1. Sc2In2AlN5 (C2/m): PET-OMat-S (machine-learned potential) (remark: without LO-TO splitting) maximum zone-center phonon frequency (no LO-TO splitting) 607 cm⁻¹